When Sm2InGe2 [#127] is calculated with r2SCAN, the phonon energy below which half of the resistivity at 77 K lies is 10 meV.
When CrB-type vanadium monoboride is calculated with r2SCAN, the phonon energy below which half of the resistivity at 77 K lies is 35 meV.
When Heusler ScNi2Sn is calculated with r2SCAN, the phonon energy below which half of the resistivity at 77 K lies is 11 meV.
We ran PBEsol + SOC on C15 LaIr2 and found that its phonon energy below which half of the resistivity at 77 K lies is 10 meV.
We ran r2SCAN on Sr3Pd4Ge4 [#71] and found that its phonon energy below which half of the resistivity at 77 K lies is 7.8 meV.
When Ni2CuAl [#123] is calculated with r2SCAN, the phonon energy below which half of the resistivity at 77 K lies is 16 meV.
When YMgRh [#62] is calculated with r2SCAN, the phonon energy below which half of the resistivity at 77 K lies is 12 meV.
We ran r2SCAN on Rh3Pb2Se2 [#166] and found that its phonon energy below which half of the resistivity at 77 K lies is 7.7 meV.
We ran r2SCAN on Y3Cu4Si4 [#71] and found that its phonon energy below which half of the resistivity at 77 K lies is 14 meV.
When TmNiGe3 [Cmmm] is calculated with r2SCAN, the phonon energy below which half of the resistivity at 77 K lies is 11 meV.
When Rh2Ge [#62] is calculated with r2SCAN, the phonon energy below which half of the resistivity at 77 K lies is 14 meV.
When RhHf2N2 [#139] is calculated with PBEsol + SOC, the phonon energy below which half of the resistivity at 77 K lies is 14 meV.
When Pt2CuAl [#123] is calculated with PBEsol + SOC, the phonon energy below which half of the resistivity at 77 K lies is 9.1 meV.
When Hf3N [#182] is calculated with PBEsol + SOC, the phonon energy below which half of the resistivity at 77 K lies is 12 meV.
When PrRu2Ge2 [I4/mmm] is calculated with r2SCAN, the phonon energy below which half of the resistivity at 77 K lies is 12 meV.
When B2 TiOs is calculated with r2SCAN, the phonon energy below which half of the resistivity at 77 K lies is 20 meV.
When IrTe2 [P-3m1] is calculated with PBEsol + SOC, the phonon energy below which half of the resistivity at 77 K lies is 9.5 meV.
We ran PBEsol + SOC on Y2PdPt3Al2 [#156] and found that its phonon energy below which half of the resistivity at 77 K lies is 11 meV.
When MgPdPt4Sb [P4/mmm] is calculated with PBEsol + SOC, the phonon energy below which half of the resistivity at 77 K lies is 10 meV.
We ran r2SCAN on CrB-type HfAl [#63] and found that its phonon energy below which half of the resistivity at 77 K lies is 12 meV.
When Rh2ZrIn [#139] is calculated with r2SCAN, the phonon energy below which half of the resistivity at 77 K lies is 13 meV.
We ran r2SCAN on Sc5GeS5 [#12] and found that its phonon energy below which half of the resistivity at 77 K lies is 21 meV.
We ran PBEsol + SOC on ScHfB4 [#191] and found that its phonon energy below which half of the resistivity at 77 K lies is 21 meV.
We ran r2SCAN on Sc3AlO [#63] and found that its phonon energy below which half of the resistivity at 77 K lies is 20 meV.
When NaBi [P4/mmm] is calculated with PBEsol + SOC, the phonon energy below which half of the resistivity at 77 K lies is 6.5 meV.
We ran r2SCAN on ThCr2Si2-type YIr2Si2 and found that its phonon energy below which half of the resistivity at 77 K lies is 16 meV.
We ran r2SCAN on D023 ZrAl3 [I4/mmm] and found that its phonon energy below which half of the resistivity at 77 K lies is 21 meV.
We ran r2SCAN on 1H-CaAlSi [P-6m2] and found that its phonon energy below which half of the resistivity at 77 K lies is 7.7 meV.
We ran r2SCAN on Sc2PtAuGe2 [#156] and found that its phonon energy below which half of the resistivity at 77 K lies is 9.2 meV.
When ZrTi2Ni9 [#166] is calculated with r2SCAN, the phonon energy below which half of the resistivity at 77 K lies is 20 meV.
We ran r2SCAN on Ti4PdZn [P4/mmm] and found that its phonon energy below which half of the resistivity at 77 K lies is 12 meV.
When Pd5InS [P4/mmm] is calculated with r2SCAN, the phonon energy below which half of the resistivity at 77 K lies is 12 meV.